B1 sodium fluoride, +2% strain along the [111] axis, no transverse cell relaxation | GW (G0W0@PBE) | calculated Eg 10.42 eV [experimental value: unstrained NaF (NaCl structure, Fm-3m): band gap 11.6 eV]
zinc-blende beryllium selenide (No. 216) | MS2 | calculated Eg 3.12 eV [experimental value: band gap 4.2 eV]